Computed values

We ran r²SCAN shifted to the HSE06 gap on CsPaB2O6 (space group No. 31) and found that its RI (long-wavelength limit) is 1.68, its clamped-ion dielectric permittivity ε(∞) is 2.81, its RI at 589 nm is 1.70, its static electronic birefringence is 0.026, its birefringence value (Δn) at λ = 589 nm is 0.029 and its Abbe number (νd) is 45.

When Na2SmBiS4 (space group No. 10) is calculated with r²SCAN shifted to the HSE06 gap, the RI (long-wavelength limit) is 2.54, the clamped-ion dielectric permittivity ε(∞) is 6.45, the RI at 589 nm is 2.74, the static electronic birefringence is 0.187, the birefringence value (Δn) at λ = 589 nm is 0.256 and the Abbe number (νd) is 9.5.

We ran r²SCAN+rVV10 shifted to the HSE06 gap on RaPoI (space group Immm) and found that its a-axis refractive index at 589 nm is 2.26, its nb(589 nm) is 3.04 and its n (E ∥ c, λ = 589 nm) is 2.24.

We ran r2SCAN on HgRhTeO6 (space group No. 15) and found that its total magnetic moment per atom is 0.1 μB/atom.

We ran r2SCAN on Zr2Ir2Au (space group No. 127) and found that its CIE L* is 77, its CIELAB a* is -3, its yellowness (b*) is 5 and its metric chroma C*ab is 6.

When Lu3Ru2Cu (space group No. 123) is calculated with r2SCAN, the real part of the dielectric function at 633 nm is -0.18 and the ε2 at 633 nm is 13.

We ran r²SCAN+U on CaMnTi8(PO4)12 (space group No. 148) and found that its nearest-neighbour P–O distance is 1.51 Å, its nearest-neighbour Ti–O distance is 1.86 Å, its nearest-neighbour Mn–O distance is 2.24 Å and its nearest-neighbour Ca–O distance is 2.43 Å.

We ran r²SCAN+rVV10 on C13H17BrO3 (space group P21) (remark: elastically unstable) and found that its elastic constant C11 is 10.1 GPa, its elastic constant C12 is 7.7 GPa, its elastic constant C13 is 12.0 GPa, its elastic constant C22 is 17.1 GPa, its elastic constant C23 is 10.4 GPa and its elastic constant C33 is 19.9 GPa.

We ran r2SCAN on TmWO4Cl (space group No. 2) (remark: 4f levels left out) and found that its E_above_hull is 0.0 meV atom⁻¹, its calculated density is 6.36 g cm⁻³ and its formation enthalpy with spin-orbit coupling is -2.843 eV atom⁻¹.

We ran r²SCAN shifted to the HSE06 gap on LaGaF (space group No. 166) and found that its RI (long-wavelength limit) is 3.73, its clamped-ion dielectric permittivity ε(∞) is 13.9, its RI at 589 nm is 3.90, its static electronic birefringence is 0.117, its birefringence value (Δn) at λ = 589 nm is 2.202 and its optical absorption edge at 1 μm⁻¹ (direct transitions only) is 1.28 eV.

We ran r2SCAN on Ni2Cu8Au (space group No. 12) and found that its average imaginary part of the interband relative permittivity (800–2500 nm) is 32.

When Ag2RuF6 (space group No. 128) is calculated with r²SCAN shifted to the HSE06 gap, the no(589 nm) is 1.77 and the n (E ∥ c, λ = 589 nm) is 1.81.

When Na2SnGeP2 (space group P3m1) is calculated with r²SCAN+rVV10, the m* of holes parallel to the (001) plane is 3.4 m0 and the c-axis hole mass mh,c is 0.17 m0.

When LaY2Bi3 (space group No. 71) is calculated with r²SCAN+rVV10, the unscreened free-carrier plasma energy ħω_p is 1.79 eV, the position of the lowest plasmon resonance is 12.62 eV, the percentage of solar radiation absorbed by an opaque slab is 59 %, the T_lum (film thickness 10 nm) is 33 %, the spectral extent of optical hyperbolicity is 0.00 eV and the average imaginary part of the interband relative permittivity (800–2500 nm) is 9.7.

We ran r²SCAN+rVV10 on K2NbBr4F2 (space group C2/m) and found that its ⟨V_Bader⟩(K) is 21.5 Å³, its ⟨V_Bader⟩(Nb) is 12.2 Å³, its ⟨V_Bader⟩(Br) is 37.5 Å³ and its ⟨V_Bader⟩(F) is 17.4 Å³.

When Ca4Bi2O (space group P21/m) is calculated with r²SCAN+rVV10, the electron band mass is 0.14 m0.

When Pd2PtGa2 (space group Cmc21) is calculated with r2SCAN, the occupation n_4d per Pd atom is 9.3, the occupied Pd 4d band center relative to the Fermi level is -3.36 eV, the occupation n_5d per Pt atom is 9.0, the occupied Pt 5d band center relative to the Fermi level is -3.54 eV, the occupation n_4s per Ga atom is 1.1 and the occupied Ga 4s band center relative to the Fermi level is -7.14 eV.

We ran r2SCAN on CaNi2Al8 (space group No. 55) and found that its main component Vzz of the EFG tensor at Ca is -1.45 ×10²¹ V/m², its electric field gradient asymmetry η at the calcium nucleus is 0.75, its Ca quadrupolar coupling constant CQ (absolute value) is 1.43 MHz and its highest pure quadrupole resonance frequency of calcium is 0.289 MHz.

When Ta3Mn8In (space group No. 156) is calculated with r2SCAN, the elastic constant C11 is 233 GPa, the elastic constant C12 is 28.4 GPa, the elastic constant C13 is 39.3 GPa, the elastic constant C33 is 260 GPa, the elastic constant C44 is 87.7 GPa and the elastic constant C14 is 2.8 GPa.

We ran r²SCAN+U on Y2CrRuO7 (space group No. 74) and found that its E_form is -2.8 eV atom⁻¹.

We ran HSE06 on ScTaRh2Bi2 (space group No. 31) and found that its computed bandgap energy is 1.1 eV.

We ran r²SCAN+rVV10 on C8H14Cl4CuN4S2 (space group No. 2) and found that its electron band mass is 8.30 m0.

When Sr2V(BO3)2 (space group No. 166) is calculated with r²SCAN+U, the mean Bader effective charge QB of Sr is 1.64 e, the mean Bader effective charge QB of V is 1.56 e, the mean Bader effective charge QB of B is 2.40 e and the mean Bader effective charge QB of O is -1.60 e.

When PbMgOsO6 (space group No. 149) is calculated with r2SCAN, the percentage of solar radiation absorbed by an opaque slab is 63 %, the T_lum (film thickness 10 nm) is 50 %, the spectral extent of optical hyperbolicity is 0.00 eV and the average imaginary part of the interband relative permittivity (800–2500 nm) is 12.